DFT results

Crystal & Symmetry & System & Functional & Result \\
\hline
TeSe2 & C2/m & 2D sheet, thickness of 2 layers & DFT-LDA & hole effective mass mh* harmonically averaged over directions 0.291 mₑ \\
FeAsO4 & C2 & Mn_Fe, site fraction 1/4 & DD-RSH-CAM & calculated widest DOS gap near the Fermi level EF 6.632 eV; calculated energy gap between occupied and unoccupied states 6.632 eV; cell spin magnetic moment 1 Bohr magnetons; maximum spin magnetic moment on a single atom 4.283 Bohr magnetons \\
La4SbAs2Te & P2/m & - & r2SCAN meta-GGA & cell parameter a 7.756 angstrom; b 4.479 angstrom; cell length c 7.837 angstrom \\
BaAl2Ti2O8 & P-3 & - & r²SCAN+D3(BJ) & calculated widest DOS gap near the Fermi level EF 5.301 eV; calculated energy gap between occupied and unoccupied states 5.301 eV \\